First-principles data

Crystal  Case  Theory  Remark  Transition level above valence band of monoclinic HfO2 (+1/0) [eV]
Si on Hf's site near the interface of monoclinic HfO2(001) on amorphous SiO2  site 0.4 Å inside monoclinic HfO2, counted from interface 2, coordinated to 7 O  r²SCAN  one site in one model; a metastable level in HSE06; includes a wider rearrangement of the stack; the same calculation in HSE06 missed its lab check  0.35